According to PBEsol, VC2 (P6/mmm) (on the lattice of VB2) has a mean density of states in a window of roughly ±0.2 eV centred on EF of 0.666 states/eV per atom, a mean Fermi velocity ⟨vF⟩ of 5.537 10⁵ m/s and a largest on-site spin moment of 0.000 Bohr magnetons. Experiment gives unstrained Rb (Im-3m) a plasma energy of 3.65 eV (from optical plasma edge, core polarisation neglected). According to PBEsol, rubidium (Rb) (Im3̄m, No. 229) (biaxially strained by -1.6% in the (001) plane) has a mean density of states in a window of roughly ±0.2 eV centred on EF of 0.892 states/eV per atom, a mean Fermi velocity ⟨vF⟩ of 7.321 10⁵ m/s, a polarization-averaged intraband plasma energy of 3.780 eV, a ħω_p,ab of 3.784 eV, an ωp ∥ c of 3.770 eV and a ρ0λ averaged over transport directions of 25.15 10⁻¹⁶ Ω m². According to PBE+rVV10L, D022 NbAl3 (I4/mmm) has a mean density of states in a window of roughly ±0.2 eV centred on EF of 0.136 states/eV per atom, a ρ0λ averaged over transport directions of 73.00 10⁻¹⁶ Ω m² and a basal-plane ρλ of 80.94 10⁻¹⁶ Ω m². According to PBE, B2 HfRu (Pm-3m) has a mean density of states in a window of roughly ±0.2 eV centred on EF of 0.231 states/eV per atom, a mean Fermi velocity ⟨vF⟩ of 6.844 10⁵ m/s, a G_Hill of 96.29 GPa, a Hill Young's modulus EH of 247.8 GPa, an elastic stiffness constant C11 of 373.0 GPa and an elastic stiffness constant C12 of 104.1 GPa. According to PBE, fluorite-type lanthanum dihydride (Fm3̄m, No. 225) has a mean density of states in a window of roughly ±0.2 eV centred on EF of 0.319 states/eV per atom and a mean Fermi velocity ⟨vF⟩ of 5.065 10⁵ m/s. In the lab, Y (P63/mmc) shows a shear modulus of 25.5 GPa (α), a Young's modulus of 64.8 GPa (hcp), a C11 of 77.9 GPa and a C12 of 28.5 GPa (single crystal, 300 K). According to PBEsol, hcp yttrium has a mean density of states in a window of roughly ±0.2 eV centred on EF of 1.939 states/eV per atom, a mean Fermi velocity ⟨vF⟩ of 2.657 10⁵ m/s, a G_Hill of 26.77 GPa, a Hill Young's modulus EH of 66.33 GPa, an elastic stiffness constant C11 of 76.91 GPa and an elastic stiffness constant C12 of 23.57 GPa. According to LDA, Mo₃Ta (Cmmm, No. 65) has a mean density of states in a window of roughly ±0.2 eV centred on EF of 0.464 states/eV per atom and a mean Fermi velocity ⟨vF⟩ of 7.344 10⁵ m/s. At the PBE level, SnYZn (P6₃/mmc, No. 194) shows a mean density of states in a window of roughly ±0.2 eV centred on EF of 0.448 states/eV per atom.